Relaxed structures from a DFT study of Al substituting for Mo at the coincidence interface of tetragonal MoSi2(110) with TiN(001)

They can include metastable forms and reference structures, such as a clean host or a free molecule. Learned potentials proposed many of the starting structures, and made any amorphous part.

A periodic cell (AlMo35N48Si72Ti48), relaxed in r2SCAN with the first 42 atoms held:
204
Lattice="9.0347 0 0 -2.2909 11.755 0 0 0 22.8702" pbc="T T T"
N 0.234 2.967 19.016
N 0.354 5.9 19.038
N 3.402 5.889 19.049
N 6.381 5.885 19.012
N 0.542 8.801 19.038
N 3.549 8.817 19.012
N 6.528 8.812 19.049
N 0.661 11.735 19.016
Ti 1.741 4.432 19.087
Ti 7.868 4.49 19.138
Ti 1.939 7.335 19.089
Ti -1.043 7.367 19.089
Ti 2.062 10.212 19.138
Ti -0.845 10.27 19.087
N 3.169 2.986 19.243
N 6.285 2.974 19.232
Ti 4.832 4.366 19.161
Ti 5.098 10.336 19.161
N -2.274 11.716 19.243
N 3.646 11.728 19.232
Ti 4.453 1.367 19.298
Ti 7.768 1.58 19.298
Ti 4.965 7.351 19.362
Ti 1.593 1.473 19.489
Mo 2.753 3.388 21.63
Mo -1.858 11.313 21.63
Si 2.808 0.728 21.701
Si 0.378 2.219 21.701
Mo 7.155 3.436 21.716
Si 0.463 4.779 21.66
Si 2.681 6.054 21.713
Si 7.207 6.079 21.724
Si 2.723 8.623 21.724
Si 7.25 8.648 21.713
Si 0.433 9.923 21.66
Mo 2.775 11.266 21.716
Si 7.232 0.849 21.844
Si 4.989 2.098 21.844
Si 4.942 4.861 21.774
Si 4.988 9.841 21.774
Mo 0.448 7.351 21.876
Mo 4.965 7.351 21.97
Si 1.599 0.135 1.063
Si 6.123 0.117 1.119
Mo 3.856 1.434 1.098
Mo 8.401 1.459 1.097
Si 1.621 2.758 1.061
Si 6.133 2.777 1.12
Si 3.83 4.047 1.069
Si -0.676 4.069 1.069
Mo 1.593 5.333 1.123
Si -0.658 6.672 1.111
Si 1.588 7.975 1.112
Mo -0.663 9.315 1.125
Si 1.607 10.581 1.067
Si 6.133 10.602 1.071
Mo 6.117 5.337 1.158
Si 3.835 6.672 1.16
Si 6.128 7.974 1.159
Mo 3.847 9.313 1.161
Si 2.766 0.773 3.371
Si 7.293 0.778 3.372
Si 0.487 2.072 3.371
Si 4.994 2.066 3.37
Mo 2.74 3.381 3.378
Mo 7.271 3.371 3.373
Si 0.49 4.691 3.359
Si 5.008 4.693 3.369
Si 2.723 5.984 3.375
Si 7.247 5.988 3.376
Mo 0.481 7.3 3.379
Mo 4.995 7.298 3.397
Si 2.749 8.613 3.38
Si 7.27 8.614 3.368
Si 0.473 9.91 3.352
Si 4.985 9.906 3.372
Mo -1.782 11.222 3.377
Mo 2.727 11.232 3.371
Si 1.643 0.095 5.634
Si 6.154 0.087 5.623
Mo 3.896 1.401 5.633
Mo 8.423 1.394 5.633
Si 1.646 2.697 5.631
Si 6.165 2.705 5.613
Si -0.626 4.006 5.617
Si 3.88 3.993 5.625
Mo 6.155 5.314 5.628
Si -0.611 6.64 5.624
Si 3.879 6.623 5.64
Si 1.602 7.924 5.62
Si 6.134 7.922 5.625
Mo -0.635 9.241 5.628
Mo 3.869 9.235 5.638
Si 1.627 10.548 5.611
Si 6.144 10.556 5.631
Mo 1.626 5.312 5.652
Si 2.811 0.716 7.948
Si 7.332 0.737 7.891
Si 0.508 2.013 7.93
Si 5.026 1.994 7.889
Mo 2.78 3.295 7.911
Mo 7.314 3.317 7.859
Si 0.566 4.591 7.926
Si 5.037 4.639 7.855
Si 7.273 5.916 7.888
Mo 5.038 7.241 7.869
Si 2.816 8.572 7.926
Si 7.252 8.61 7.878
Si 0.495 9.919 7.864
Si 5.027 9.861 7.897
Mo -1.748 11.19 7.906
Mo 2.759 11.186 7.858
Si 2.769 5.89 7.966
Al 0.525 7.278 8.103
Si 6.17 2.708 10.019
Mo 6.171 5.245 9.991
Mo -0.494 9.078 9.957
Mo 3.934 9.199 10.044
Si 3.939 11.732 10.02
Si -0.667 4.015 10.084
Si 3.934 3.956 10.095
Si 3.925 6.604 10.144
Si 6.213 7.784 10.143
Si 1.694 10.387 10.115
Mo 3.996 1.329 10.235
Mo 8.376 1.387 10.18
Si 1.699 2.543 10.18
Mo 1.665 5.169 10.22
Si 6.238 10.478 10.191
Si -0.627 11.748 10.233
Si -0.62 6.549 10.408
Si 1.76 7.802 10.732
Ti 0.264 3.009 12.435
Ti 6.478 8.935 12.401
Ti 3.106 2.969 12.539
N 4.519 1.462 12.608
N 7.661 1.538 12.621
Ti 3.592 11.706 12.601
Ti 2.931 0.014 12.662
Ti 6.327 3.097 12.678
N 1.763 4.532 12.691
Ti 3.395 5.864 12.744
Ti 6.4 6.045 12.729
N 1.926 7.451 12.672
Ti 0.001 0.039 12.761
N 4.763 4.426 12.8
N 7.834 4.463 12.821
Ti 0.311 5.898 12.83
Ti 3.531 8.829 12.783
Ti 0.391 8.876 12.837
N 2.073 10.325 12.823
N 1.573 1.518 12.864
N -1.137 7.434 12.851
N 4.95 7.398 12.862
N -0.946 10.309 12.886
N 5.112 10.366 12.893
N 2.982 0.047 14.846
Ti 1.585 1.521 14.84
Ti 4.59 1.515 14.812
Ti 7.595 1.508 14.839
N 3.18 2.97 14.834
N 6.193 2.962 14.84
N 3.358 5.906 14.827
N 6.365 5.901 14.848
N 5.999 0.055 14.853
N 9.007 0.051 14.884
N 0.175 2.97 14.851
Ti 1.772 4.425 14.888
Ti 4.793 4.426 14.86
Ti 7.78 4.418 14.86
N 0.342 5.916 14.862
Ti -1.105 7.385 14.905
Ti 1.939 7.395 14.867
Ti 4.954 7.396 14.866
N 0.508 8.851 14.872
N 3.528 8.86 14.859
N 6.524 8.864 14.906
Ti -0.93 10.313 14.92
Ti 2.126 10.348 14.881
Ti 5.11 10.323 14.888
Ti 9.02 0.037 17.02
Ti 3.013 0.065 17.011
N 1.588 1.492 17.023
N 4.596 1.496 17.049
Ti 0.168 2.918 17.02
Ti 3.184 2.942 17.031
Ti 6.2 2.939 17.015
N 1.78 4.421 17
N 4.782 4.407 17.04
N 7.8 4.418 17.024
Ti 0.359 5.887 16.952
Ti 3.403 5.905 16.991
Ti 6.356 5.91 17.005
N -1.075 7.37 17.02
N 1.947 7.358 16.993
N 4.956 7.363 17.022
Ti 0.516 8.837 16.965
Ti 3.548 8.825 16.996
Ti 6.496 8.816 17.044
N -0.906 10.309 17.039
N 2.117 10.318 17.033
Ti 6.003 0.05 17.069
N 7.609 1.488 17.063
N 5.125 10.325 17.062

A periodic cell (AlMo35N48Si72Ti48), relaxed in r2SCAN with the first 42 atoms held:
204
Lattice="9.0347 0 0 -2.2909 11.755 0 0 0 22.8702" pbc="T T T"
N 0.234 2.967 19.016
N 0.354 5.9 19.038
N 3.402 5.889 19.049
N 6.381 5.885 19.012
N 0.542 8.801 19.038
N 3.549 8.817 19.012
N 6.528 8.812 19.049
N 0.661 11.735 19.016
Ti 1.741 4.432 19.087
Ti 7.868 4.49 19.138
Ti 1.939 7.335 19.089
Ti -1.043 7.367 19.089
Ti 2.062 10.212 19.138
Ti -0.845 10.27 19.087
N 3.169 2.986 19.243
N 6.285 2.974 19.232
Ti 4.832 4.366 19.161
Ti 5.098 10.336 19.161
N -2.274 11.716 19.243
N 3.646 11.728 19.232
Ti 4.453 1.367 19.298
Ti 7.768 1.58 19.298
Ti 4.965 7.351 19.362
Ti 1.593 1.473 19.489
Mo 2.753 3.388 21.63
Mo -1.858 11.313 21.63
Si 2.808 0.728 21.701
Si 0.378 2.219 21.701
Mo 7.155 3.436 21.716
Si 0.463 4.779 21.66
Si 2.681 6.054 21.713
Si 7.207 6.079 21.724
Si 2.723 8.623 21.724
Si 7.25 8.648 21.713
Si 0.433 9.923 21.66
Mo 2.775 11.266 21.716
Si 7.232 0.849 21.844
Si 4.989 2.098 21.844
Si 4.942 4.861 21.774
Si 4.988 9.841 21.774
Mo 0.448 7.351 21.876
Mo 4.965 7.351 21.97
Si 1.562 0.204 1.062
Si 6.085 0.181 1.119
Mo 3.818 1.5 1.097
Mo 8.361 1.528 1.094
Si 1.586 2.824 1.06
Si 6.096 2.844 1.114
Si -0.712 4.135 1.066
Si 3.795 4.112 1.071
Mo 1.557 5.402 1.131
Si -0.695 6.742 1.116
Si 1.552 8.043 1.116
Mo -0.701 9.382 1.129
Si 1.57 10.643 1.073
Si 6.097 10.669 1.071
Mo 6.082 5.402 1.158
Si 3.8 6.74 1.163
Si 6.093 8.041 1.163
Mo 3.814 9.376 1.162
Si 2.696 0.899 3.377
Si 7.217 0.907 3.366
Si 0.423 2.205 3.366
Si 4.924 2.187 3.366
Mo 2.679 3.496 3.37
Mo 7.204 3.494 3.366
Si 0.43 4.818 3.358
Si 4.938 4.813 3.362
Si 2.653 6.106 3.384
Si 7.184 6.113 3.373
Mo 0.414 7.427 3.386
Mo 4.938 7.415 3.412
Si 2.68 8.738 3.382
Si 7.207 8.749 3.385
Si 0.393 10.04 3.369
Si 4.918 10.033 3.372
Mo -1.862 11.367 3.378
Mo 2.652 11.357 3.374
Si 1.541 0.279 5.637
Si 6.061 0.273 5.617
Mo 3.803 1.593 5.643
Mo 8.321 1.586 5.642
Si 1.535 2.89 5.644
Si 6.066 2.89 5.592
Si -0.731 4.187 5.577
Si 3.771 4.183 5.623
Mo 1.514 5.491 5.64
Mo 6.053 5.479 5.645
Si -0.725 6.82 5.633
Si 3.78 6.823 5.642
Si 1.505 8.117 5.637
Si 6.035 8.122 5.647
Mo -0.741 9.438 5.642
Mo 3.774 9.434 5.627
Si 1.525 10.731 5.625
Si 6.052 10.737 5.632
Si 2.675 0.972 7.935
Si 7.22 0.958 7.902
Si 4.875 2.252 7.92
Mo 2.643 3.554 7.911
Al 7.129 3.693 7.933
Si 0.405 4.904 7.918
Si 4.792 4.977 7.862
Si 2.596 6.206 7.928
Si 7.134 6.293 7.876
Mo 0.364 7.528 7.876
Mo 4.889 7.516 7.858
Si 2.627 8.811 7.896
Si 0.357 10.107 7.926
Si 4.885 10.099 7.865
Mo -1.866 11.429 7.923
Mo 2.623 11.445 7.866
Si 0.372 2.261 7.975
Si 7.172 8.84 7.969
Mo 6.02 5.546 9.927
Si 6.056 0.26 10.027
Mo 3.759 9.473 9.995
Mo 1.426 5.557 10.053
Si 1.57 10.718 10.101
Si 5.988 10.764 10.085
Si 1.504 0.44 10.188
Mo 3.861 1.606 10.188
Mo 8.229 1.616 10.23
Si 1.504 2.979 10.227
Si 6.021 3.049 10.151
Si 3.73 4.255 10.196
Si -0.761 6.888 10.178
Si 3.728 6.909 10.177
Si 1.478 8.142 10.194
Si 6.001 8.119 10.192
Mo -0.77 9.564 10.269
Si 8.146 4.391 10.76
Ti 3.429 5.766 12.547
Ti -2.205 11.707 12.505
Ti 0.651 11.683 12.453
N 4.577 1.388 12.658
N 7.681 1.427 12.66
Ti 6.136 2.744 12.738
N 7.885 4.369 12.658
Ti 6.422 5.852 12.703
Ti 3.54 8.646 12.7
N -0.866 10.143 12.651
Ti 3.648 11.556 12.699
Ti 0.264 2.87 12.759
Ti 3.166 2.896 12.755
Ti 0.487 5.884 12.784
N -1.052 7.257 12.817
N 2.013 7.286 12.833
Ti 0.596 8.769 12.823
Ti 6.567 8.785 12.766
N 2.109 10.204 12.824
N 5.181 10.247 12.81
N 1.609 1.4 12.866
N 4.814 4.292 12.865
N 1.817 4.365 12.894
N 4.994 7.279 12.863
Ti 7.621 1.391 14.84
N 0.197 2.884 14.849
N 6.397 5.815 14.83
N 3.568 8.778 14.845
N 6.573 8.781 14.845
N 0.716 11.706 14.843
N 6.751 11.709 14.849
Ti 1.6 1.409 14.868
Ti 4.602 1.398 14.888
N 3.207 2.882 14.889
N 6.22 2.877 14.865
Ti 1.815 4.379 14.915
Ti 4.817 4.362 14.885
Ti 7.824 4.364 14.857
N 0.384 5.834 14.853
N 3.401 5.824 14.871
Ti -1.055 7.287 14.88
Ti 1.994 7.299 14.909
Ti 4.991 7.287 14.852
N 0.55 8.778 14.851
Ti -0.873 10.27 14.895
Ti 2.162 10.27 14.864
Ti 5.138 10.251 14.872
N 3.736 11.713 14.861
Ti 0 0 17.044
Ti 3.011 0.015 17.015
N 1.597 1.447 17.035
Ti 0.17 2.88 16.991
Ti 3.197 2.904 17.036
Ti 6.226 2.899 17.039
N 1.798 4.387 17.035
N 7.81 4.382 17.015
Ti 0.37 5.851 16.966
Ti 3.433 5.881 17.037
Ti 6.379 5.858 16.994
N -1.049 7.337 17.007
N 1.97 7.324 17.018
N 4.973 7.328 17.016
Ti 0.546 8.81 16.957
Ti 3.574 8.784 17.007
Ti 6.527 8.786 17
N -0.885 10.271 16.999
N 2.131 10.273 17.026
N 5.149 10.284 17.047
Ti 3.724 11.746 17.026
N 7.622 1.441 17.062
N 4.609 1.452 17.077
N 4.803 4.369 17.056

A periodic cell (AlMo35N48Si72Ti48), relaxed in r2SCAN with the first 42 atoms held:
204
Lattice="9.0347 0 0 -2.2909 11.755 0 0 0 22.8702" pbc="T T T"
N 0.234 2.967 19.016
N 0.354 5.9 19.038
N 3.402 5.889 19.049
N 6.381 5.885 19.012
N 0.542 8.801 19.038
N 3.549 8.817 19.012
N 6.528 8.812 19.049
N 0.661 11.735 19.016
Ti 1.741 4.432 19.087
Ti 7.868 4.49 19.138
Ti 1.939 7.335 19.089
Ti -1.043 7.367 19.089
Ti 2.062 10.212 19.138
Ti -0.845 10.27 19.087
N 3.169 2.986 19.243
N 6.285 2.974 19.232
Ti 4.832 4.366 19.161
Ti 5.098 10.336 19.161
N -2.274 11.716 19.243
N 3.646 11.728 19.232
Ti 4.453 1.367 19.298
Ti 7.768 1.58 19.298
Ti 4.965 7.351 19.362
Ti 1.593 1.473 19.489
Mo 2.753 3.388 21.63
Mo -1.858 11.313 21.63
Si 2.808 0.728 21.701
Si 0.378 2.219 21.701
Mo 7.155 3.436 21.716
Si 0.463 4.779 21.66
Si 2.681 6.054 21.713
Si 7.207 6.079 21.724
Si 2.723 8.623 21.724
Si 7.25 8.648 21.713
Si 0.433 9.923 21.66
Mo 2.775 11.266 21.716
Si 7.232 0.849 21.844
Si 4.989 2.098 21.844
Si 4.942 4.861 21.774
Si 4.988 9.841 21.774
Mo 0.448 7.351 21.876
Mo 4.965 7.351 21.97
Si 1.561 0.207 1.063
Si 6.084 0.19 1.124
Mo 3.817 1.506 1.099
Mo 8.36 1.533 1.1
Si 1.584 2.829 1.066
Si 6.095 2.849 1.123
Si -0.714 4.14 1.075
Si 3.795 4.118 1.077
Mo 1.555 5.407 1.133
Si -0.697 6.745 1.12
Si 1.549 8.047 1.117
Mo -0.701 9.384 1.129
Si 1.567 10.649 1.075
Si 6.096 10.673 1.07
Mo 6.08 5.407 1.165
Si 3.798 6.747 1.165
Si 6.091 8.047 1.163
Mo 3.81 9.383 1.159
Si 2.691 0.91 3.375
Si 7.221 0.919 3.379
Si 0.418 2.211 3.378
Si 4.927 2.204 3.38
Mo 2.676 3.511 3.38
Mo 7.202 3.506 3.386
Si 0.421 4.824 3.365
Si 4.942 4.828 3.382
Si 2.649 6.116 3.378
Si 7.177 6.125 3.389
Mo 0.409 7.431 3.397
Mo 4.928 7.437 3.402
Si 2.672 8.748 3.383
Si 7.201 8.754 3.386
Si 0.391 10.044 3.371
Si 4.915 10.045 3.368
Mo -1.856 11.363 3.371
Mo 2.649 11.368 3.379
Si 1.526 0.292 5.631
Si 6.05 0.289 5.618
Mo 3.78 1.612 5.649
Mo 8.325 1.594 5.645
Si -0.747 4.201 5.625
Si 3.775 4.198 5.633
Mo 6.047 5.517 5.65
Si 3.799 6.835 5.62
Mo 3.771 9.441 5.623
Si 1.518 10.746 5.624
Si 6.046 10.753 5.623
Si 1.534 2.904 5.65
Si 6.071 2.918 5.661
Mo 1.517 5.506 5.67
Si -0.738 6.827 5.655
Si 1.495 8.121 5.657
Si 6.032 8.124 5.651
Mo -0.745 9.437 5.662
Si 2.663 6.205 7.83
Si 4.879 10.117 7.848
Si 2.663 0.979 7.909
Si 7.194 1.011 7.89
Si 4.894 2.264 7.88
Mo 7.165 3.567 7.881
Si 0.356 4.9 7.882
Si 4.893 4.893 7.883
Mo 0.38 7.529 7.936
Mo 4.867 7.517 7.871
Si 2.62 8.826 7.878
Si 0.337 10.133 7.916
Mo -1.895 11.449 7.909
Mo 2.614 11.446 7.857
Si 0.361 2.319 7.995
Mo 2.636 3.574 7.953
Si 7.164 6.201 7.98
Si 7.166 8.83 7.967
Si 6.046 0.285 10.027
Si 5.98 3.014 10.022
Mo 5.923 5.591 10.008
Si 1.467 5.793 9.974
Mo 3.722 9.512 9.974
Si 1.476 0.425 10.139
Si 5.953 8.231 10.124
Si 1.535 10.811 10.08
Si 5.942 10.837 10.076
Mo 3.849 1.593 10.156
Si 3.786 4.163 10.23
Si 3.797 7.032 10.156
Si 1.374 8.366 10.167
Mo 8.223 1.69 10.265
Si 1.587 2.844 10.257
Mo -0.827 9.697 10.281
Al -0.933 7.039 10.69
Si 7.826 4.288 10.9
Ti 3.437 5.724 12.335
Ti -2.214 11.705 12.538
N 7.671 1.416 12.639
Ti 0.68 11.687 12.555
N 4.583 1.385 12.67
Ti 0.291 2.877 12.691
Ti 3.169 2.906 12.695
N 7.829 4.332 12.739
N -1.038 7.218 12.7
Ti 3.544 8.62 12.748
N -0.864 10.142 12.655
Ti 3.655 11.549 12.714
Ti 6.156 2.735 12.785
Ti 6.311 5.797 12.802
Ti 0.554 5.854 12.809
N 2.047 7.237 12.843
N 4.982 7.259 12.846
Ti 0.609 8.756 12.757
Ti 6.583 8.797 12.779
N 2.124 10.191 12.791
N 5.186 10.233 12.796
N 1.61 1.394 12.851
N 4.803 4.302 12.885
N 1.82 4.372 12.871
Ti 7.635 1.394 14.838
N 0.202 2.878 14.846
Ti 7.819 4.348 14.841
Ti -1.033 7.291 14.825
N 0.557 8.761 14.832
N 3.568 8.77 14.846
N 6.578 8.768 14.837
N -2.278 11.703 14.834
N 0.72 11.697 14.822
Ti 1.597 1.404 14.856
Ti 4.603 1.4 14.89
N 3.201 2.866 14.885
N 6.21 2.867 14.868
Ti 1.811 4.35 14.91
Ti 4.793 4.355 14.91
N 0.383 5.825 14.854
N 3.398 5.812 14.909
N 6.394 5.811 14.856
Ti 1.993 7.274 14.901
Ti 4.979 7.28 14.874
Ti 2.152 10.238 14.853
Ti -0.87 10.253 14.874
Ti 5.156 10.25 14.868
N 3.735 11.704 14.861
Ti 3.019 0.008 17.007
N 1.597 1.442 17.024
Ti 0.17 2.875 17.006
Ti 3.195 2.897 17.049
Ti 6.219 2.887 17.026
N 1.797 4.383 17.03
N 7.812 4.374 17.013
Ti 0.37 5.849 16.959
Ti 3.432 5.877 17.043
Ti 6.386 5.86 16.982
N -1.046 7.333 16.989
N 1.969 7.319 17.014
N 4.974 7.323 17.026
Ti 0.544 8.804 16.961
Ti 3.578 8.782 16.998
Ti 6.532 8.782 16.982
N -0.882 10.265 16.988
N 2.131 10.268 17.018
N 5.151 10.279 17.042
Ti -2.29 11.746 17.04
Ti 3.724 11.739 17.023
N 4.61 1.446 17.077
N 7.624 1.436 17.058
N 4.797 4.363 17.068

A periodic cell (Mo36N48Si72Ti48), relaxed in r2SCAN with the first 42 atoms held:
204
Lattice="9.0347 0 0 -2.2909 11.755 0 0 0 22.8702" pbc="T T T"
N 0.234 2.967 19.016
N 0.354 5.9 19.038
N 3.402 5.889 19.049
N 6.381 5.885 19.012
N 0.542 8.801 19.038
N 3.549 8.817 19.012
N 6.528 8.812 19.049
N 0.661 11.735 19.016
Ti 1.741 4.432 19.087
Ti 7.868 4.49 19.138
Ti 1.939 7.335 19.089
Ti -1.043 7.367 19.089
Ti 2.062 10.212 19.138
Ti -0.845 10.27 19.087
N 3.169 2.986 19.243
N 6.285 2.974 19.232
Ti 4.832 4.366 19.161
Ti 5.098 10.336 19.161
N -2.274 11.716 19.243
N 3.646 11.728 19.232
Ti 4.453 1.367 19.298
Ti 7.768 1.58 19.298
Ti 4.965 7.351 19.362
Ti 1.593 1.473 19.489
Mo 2.753 3.388 21.63
Mo -1.858 11.313 21.63
Si 2.808 0.728 21.701
Si 0.378 2.219 21.701
Mo 7.155 3.436 21.716
Si 0.463 4.779 21.66
Si 2.681 6.054 21.713
Si 7.207 6.079 21.724
Si 2.723 8.623 21.724
Si 7.25 8.648 21.713
Si 0.433 9.923 21.66
Mo 2.775 11.266 21.716
Si 7.232 0.849 21.844
Si 4.989 2.098 21.844
Si 4.942 4.861 21.774
Si 4.988 9.841 21.774
Mo 0.448 7.351 21.876
Mo 4.965 7.351 21.97
Si 1.557 0.216 1.06
Si 6.079 0.199 1.122
Mo 3.812 1.514 1.097
Mo 8.355 1.542 1.098
Si 1.579 2.837 1.064
Si 6.089 2.857 1.119
Si -0.719 4.147 1.072
Si 3.789 4.125 1.075
Mo 1.551 5.415 1.131
Si -0.702 6.753 1.116
Si 1.544 8.056 1.114
Mo -0.705 9.393 1.125
Si 1.563 10.658 1.072
Si 6.091 10.682 1.068
Mo 6.075 5.414 1.163
Si 3.793 6.755 1.161
Si 6.087 8.056 1.159
Mo 3.805 9.393 1.156
Si 2.682 0.926 3.372
Si 7.212 0.934 3.376
Si 0.409 2.225 3.375
Si 4.916 2.219 3.376
Mo 2.667 3.524 3.377
Mo 7.191 3.52 3.379
Si 0.412 4.84 3.358
Si 4.931 4.843 3.38
Si 2.641 6.133 3.369
Si 7.167 6.14 3.381
Mo 0.4 7.448 3.389
Mo 4.919 7.453 3.394
Si 2.665 8.764 3.377
Si 7.192 8.771 3.379
Si 0.384 10.061 3.364
Si 4.908 10.061 3.364
Mo -1.864 11.379 3.365
Mo 2.641 11.385 3.376
Si 1.514 0.317 5.626
Si 6.038 0.311 5.618
Mo 8.313 1.615 5.64
Si -0.767 4.221 5.604
Si 3.755 4.222 5.631
Mo 6.026 5.536 5.64
Si -0.754 6.853 5.645
Si 3.79 6.856 5.612
Si 1.49 8.149 5.633
Si 6.02 8.145 5.64
Mo -0.754 9.463 5.648
Mo 3.763 9.464 5.616
Si 1.509 10.77 5.621
Si 6.034 10.776 5.618
Mo 3.764 1.637 5.65
Si 1.518 2.931 5.65
Si 6.051 2.935 5.654
Mo 1.504 5.532 5.652
Mo 7.133 3.59 7.85
Si 0.308 4.944 7.816
Si 2.633 6.261 7.827
Si 2.647 1.017 7.911
Si 7.176 1.036 7.889
Si 4.872 2.294 7.884
Si 4.875 4.92 7.871
Mo 4.857 7.545 7.86
Mo 0.357 7.566 7.891
Si 2.612 8.85 7.875
Si 7.157 8.862 7.931
Si 4.868 10.141 7.85
Si 0.328 10.168 7.908
Mo -1.908 11.483 7.905
Mo 2.602 11.468 7.858
Si 0.334 2.35 7.996
Mo 2.585 3.642 7.987
Si 7.172 6.239 7.997
Si 6.036 0.306 10.034
Si 5.997 3.049 10.023
Mo 5.925 5.623 9.995
Si 1.561 5.715 9.961
Mo 3.723 9.518 9.983
Si 1.471 0.435 10.146
Mo 3.826 1.625 10.145
Si 3.799 7.049 10.147
Si 6.049 8.206 10.085
Si 1.523 10.823 10.075
Si 5.948 10.847 10.068
Si 1.369 8.356 10.151
Mo -0.828 9.697 10.245
Mo 8.217 1.715 10.263
Si 1.563 2.863 10.275
Si 3.804 4.175 10.258
Mo -0.715 6.848 10.684
Si 7.872 4.321 10.959
Ti 3.454 5.72 12.349
Ti -2.21 11.69 12.52
N 7.676 1.403 12.643
Ti 0.688 11.678 12.559
N 4.592 1.375 12.682
Ti 0.293 2.857 12.728
Ti 3.184 2.894 12.73
N -1.01 7.222 12.745
Ti 3.548 8.611 12.745
Ti 6.575 8.77 12.727
N -0.857 10.13 12.657
Ti 3.665 11.547 12.717
Ti 6.167 2.732 12.792
N 7.808 4.28 12.805
Ti 0.54 5.824 12.8
Ti 6.358 5.795 12.815
N 5.002 7.252 12.841
Ti 0.612 8.735 12.757
N 2.132 10.183 12.798
N 5.194 10.223 12.796
N 1.617 1.382 12.854
N 4.814 4.295 12.889
N 1.834 4.359 12.881
N 2.053 7.217 12.857
Ti 7.641 1.382 14.849
Ti -1.03 7.284 14.808
N 0.561 8.752 14.828
N 3.574 8.763 14.845
N 6.582 8.758 14.818
N -2.276 11.691 14.836
N 0.724 11.687 14.824
Ti 1.603 1.391 14.861
Ti 4.608 1.393 14.896
N 0.208 2.868 14.861
N 3.207 2.859 14.89
N 6.212 2.855 14.88
Ti 1.814 4.338 14.925
Ti 7.812 4.327 14.86
Ti 4.804 4.354 14.912
N 0.385 5.818 14.865
N 3.406 5.806 14.911
N 6.4 5.803 14.869
Ti 2.015 7.278 14.914
Ti 4.977 7.267 14.871
Ti -0.87 10.244 14.871
Ti 2.158 10.232 14.853
Ti 5.155 10.232 14.865
N 3.74 11.695 14.865
Ti 3.019 0.001 17.005
N 1.599 1.436 17.03
Ti 0.173 2.869 17.007
Ti 3.194 2.891 17.047
Ti 6.218 2.88 17.043
N 1.798 4.382 17.034
N 7.816 4.373 17.019
Ti 0.381 5.855 16.979
Ti 3.433 5.869 17.044
Ti 6.386 5.86 16.987
N -1.044 7.331 16.979
N 1.968 7.315 17.016
N 4.979 7.322 17.024
Ti 0.543 8.802 16.963
Ti 3.573 8.772 16.996
Ti 6.535 8.782 16.994
N -0.881 10.26 16.989
N 2.134 10.265 17.022
N 5.154 10.273 17.042
Ti -2.283 11.743 17.039
Ti 3.728 11.733 17.022
N 4.613 1.44 17.084
N 7.625 1.43 17.063
N 4.801 4.359 17.072
